Crystal  Case  Functional  Remark  Result
amorphous In-Ga-Zn-O (In:Ga:Zn = 1:3:6)  O atom (neighbours Zn at 1.93 Å (which has 4 O), Zn at 2.03 Å (3 O), Zn at 2.03 Å (4 O), Zn at 2.08 Å (5 O); 3.26 Å from the defect) at an O vacancy holding one H (charge -1; as H on metal; the missing O was bonded to 1 In, 1 Ga and 2 Zn; nearest metals Zn at 1.6 Å, Zn at 1.8 Å, Ga at 2.2 Å, In at 2.3 Å and Zn at 2.6 Å)  HSE06 on r2SCAN geometries  such values missed their lab check; a learned potential made the glass; it may ionize in a larger cell; metals trap two of the electrons, and in HSE06 such forms are almost never as stable as charge +1  NQCC C_Q for ¹⁷O 3.18 MHz; quadrupolar asymmetry 0.57
amorphous indium zinc oxide with an atomic In:Zn ratio of 2:1  O atom (bonded to 2 In and 1 Zn; 2.88 Å from the defect) at an O vacancy holding one H (charge +1; as H on metal; the missing O was bonded to 3 In and 1 Zn; nearest metals In at 1.9 Å, In at 2.3 Å, In at 2.3 Å, Zn at 2.7 Å and In at 3.3 Å)  r²SCAN  such values missed their lab check; a learned potential made the glass  NQCC C_Q for ¹⁷O 3.95 MHz; quadrupolar asymmetry 0.28
amorphous indium gallium oxide with an atomic In:Ga ratio of 1:1  O atom (bonded to 1 In and 2 Ga at 1.89 to 2.10 Å), undefected host, quenched structure no. 6  r2SCAN with semicore states  such values missed their lab check; a learned potential made the glass  NQCC C_Q for ¹⁷O 5.94 MHz
amorphous indium gallium oxide with an atomic In:Ga ratio of 3:1  O atom (bonded to 3 In; 3.21 Å from the defect) at an O vacancy (charge 0; the missing O was bonded to 3 In and 1 Ga; nearest metals In at 1.7 Å, In at 2.0 Å, Ga at 2.4 Å, In at 2.7 Å and In at 3.6 Å)  HSE06 on r2SCAN geometries  such values missed their lab check; a learned potential made the glass  NQCC C_Q for ¹⁷O 5.32 MHz